Calculated properties

a lone B ad-atom directly on NiAl(110), with no layer in between was studied in transition-state theory on RPBE with r2SCAN+rVV10's prefactor (remark: the same calculation in r2SCAN+rVV10 missed its lab check on barriers), where its k_hop per path along the easiest direction (T = 25 °C) equals 2.1e-10 s⁻¹, its k_hop per path along the easiest direction (T = 100 °C) equals 8.1e-06 s⁻¹, its k_hop per path along the easiest direction (T = 250 °C) equals 1.4 s⁻¹ and its k_hop per path along the easiest direction (T = 400 °C) equals 1100 s⁻¹.
A boron interstitial defect in Ta2AlC (space group P63/mmc) (host C forced off its site and replaced there by B, exposed to 1 bar B2H6 + 1 bar H2, compound formation suppressed) was studied in r2SCAN+rVV10 on rescaled r2SCAN geometries (remark: not checked against measurements; the lowest interstitial has a host atom off its site, which may take a high barrier to reach; in the undisturbed crystal it would dissolve less, bind to vacancies more strongly and perhaps move faster), where its log10 of the boron solubility (atoms per host atom) at 100 °C equals -5.8.
the gas-phase dissociation CuCp(NH3) → Cu(NH3) + Cp was studied in CCSD(T)//ωB97X-D3(BJ) (remark: not checked against measurements), where its BDE(0 K) equals 3.65 eV.
An ordered monolayer of the carboxylic acid C7H6O2 (R-COOH → RCOO* + ½ H2, R = phenyl) on bare (110) surface of RuAl was studied in r2SCAN+rVV10 on rev-vdW-DF2 geometries (remark: this kind of calculation missed its lab check; r2SCAN+rVV10's magnetism here may be an artefact; at one density or more, a carboxylate has bent over, and binds through its carbon too; at one density or more, a ring has leant over, and binds through its carbons), where its grafting density σ with the lower energy per molecule (tested at 3.19 and 3.99) equals 3.19 molecules/nm².
Within optB86b-vdW on r2SCAN geometries, Rh migration by the vacancy mechanism in AuAl2 (space group Fm-3m) (on Al's site, paired with a vacancy of Al) (remark: not checked against measurements) is found to have a vacancy–solute binding energy, positive for attraction of 1.17 eV.
the 180-degree domain wall lying in (010) in ferroelectric Pca21 ZrO2 (in-register polar layers with reversed tetragonal pattern (locally Pbca), a strained 0%, b strained -3%) was studied in LDA on r2SCAN+rVV10 geometries (remark: not checked against measurements), where its domain wall energy density equals -61.8 mJ/m² and its DW motion barrier for a uniform one-step displacement of the whole wall, O confined to its cation tetrahedron equals 487.6 mJ/m².
Within r2SCAN meta-GGA, an O atom (bonded to 1 Ga and 2 Zn; 3.58 Å from the defect) at an O vacancy holding one H (charge +1; as H on metal; the missing O was bonded to 1 Ga and 2 Zn; nearest metals Zn at 1.7 Å, Zn at 1.8 Å, Ga at 2.9 Å, Zn at 3.0 Å and Zn at 3.5 Å) in amorphous Ga-Zn mixed oxide with a molar Ga-to-Zn ratio of 1:5 (remark: such values missed their lab check; a learned potential made the glass) is found to have a C_Q(¹⁷O) of 4.76 MHz and a ηQ of 0.35.
Within TASK on r2SCAN geometries, zirconium-doped rutile GeO2 (P42/mnm), 2.08% Ge-site substitution, 7.5×10²⁰ cm⁻³ (periodic neutral impurities, r2SCAN lattice of the undoped host, spin-orbit coupling neglected) (remark: not checked against measurements) is found to have an Ω_cell × rms electron–dopant matrix element Mkk′ for k and k′ 0.62 Å⁻¹ apart at 1.07 eV from the band edge of 9 eV Å³.